DFT results

orthorhombic (Pca2_1) Hf0.5Zr0.5O2(001) ferroelectric capacitor with W(110) electrodes at zero bias, 8 cation planes thick, ordered alloy, bcc W strained to fit the film, abrupt single-domain model, polarization counted from cubic fluorite, polarized from bottom to top, with one added O atom between cation planes 1 and 2 from the bottom, one per 79 Å², neutral cell, planes counted from the interface that the polarization points away from by r2SCAN+rVV10 (remark: not checked against measurements) => defect-induced band-edge shift in cation plane 1 (referenced to EF) 0.44 eV, defect-induced band-edge shift in cation plane 2 (referenced to EF) 0.58 eV, defect-induced band-edge shift in cation plane 3 (referenced to EF) 0.60 eV, defect-induced band-edge shift in cation plane 4 (referenced to EF) 0.60 eV, defect-induced band-edge shift in cation plane 5 (referenced to EF) 0.47 eV, defect-induced band-edge shift in cation plane 6 (referenced to EF) 0.33 eV